Calculated properties

| Formula | System | Functional | Remark | Average distance from Zn to its nearest neighbors [Å] | Zn off-centering distance [Å] | Average distance from the original host atom to its nearest neighbors before substitution [Å] |
|---|---|---|---|---|---|---|
| F-43m InAs containing 5.6×10²⁰ cm⁻³ of Zn_In defects (3.12% of In sites) | ordered neutral dopants, undoped-host lattice (r2SCAN+rVV10), site sym. -43m | DFT-r2SCAN | not checked against measurements | 2.479 | 0.00 | 2.634 |